Computed values

Task: estimate the r2SCAN on HSE06 geometries result for a Hf–Ga defect pair (Hf_Al–Ga_Al) in alpha-Al2O3 in R-3c (charge 0, spin 1/2, about C3 symmetry, nucleus: O with 3 Al at 1.85 to 2.00 Å and 1 Ga at 1.87 Å, 1.87 Å from the atom with the most spin, mean of 3 alike) (remark: this charge is never the stable one; in a test radical the isotropic part was over 25% off the all-electron value).
Answer: ¹⁷O A_iso -36.4 MHz and A_dip(¹⁷O) (A∥ = A_iso + 2A_dip) -4.72 MHz

Task: estimate the DD-PBE0 on HSE06 geometries result for a W–Sr defect pair (W_Hf–Sr_Hf) in monoclinic HfO2 in P21/c (charge -1, spin 1/2, about C1 symmetry, nucleus: O with 1 W at 1.95 Å and 2 Hf at 2.14 to 2.16 Å, 1.95 Å from the atom with the most spin).
Answer: ¹⁷O A_iso 2.52 MHz, A_dip(¹⁷O) (A∥ = A_iso + 2A_dip) -5.54 MHz, e²qQ/h for ¹⁷O -2.91 MHz and local spin population from Voronoi analysis 0.037 electrons